Calculated properties

crystal  space group  system  theory  theoretical energy band gap [eV]
PbIn2CdAs4  I-42m  -  SG4  0.00
Cu2In  I4/mmm  -  DFT-PBEsol  0.00
Pt2WSe4Te2  C2/m  -  DFT-HSE06  0.00
NiPdF6  R-3  -  DFT-HSE06  3.56
Rh3Al5  Fmm2  -  HISS  0.00
LuScCF2  C2/m  -  CAM-B3LYP+SOC  4.44
InCd2KSe4  I-42m  biaxial ε∥ = +1%, (001) plane  rSCAN  0.94
PtSnS2Se2  P-3m1  -  HISS  1.04
SnTaZrS6  P3m1  keeping the ZrTaSnSe6 lattice  HSE06+D3(BJ)  0.00
RbC2N2Br  C2/m  keeping the KC2N2Br lattice  DFT-r2SCAN  5.73
Y4Sb2S3  P-3m1  -  r2SCAN+rVV10  0.00
L12 Pd3Sn  Pm-3m  +3.6% biaxial strain in the (001) plane  DFT-HSE06  0.00
Cs2H2FBr3  Fmm2  -  evGW0@r2SCAN  7.12
InNbO4  I-4m2  -  DFT-HSE06  3.42
Na2K3RbAs2  P3m1  [11-20] axis strained by -3%, remaining dimensions unchanged  DFT-HSE06  0.70
Sc2LaF3At6  Cm  -  BEEF-vdW  1.39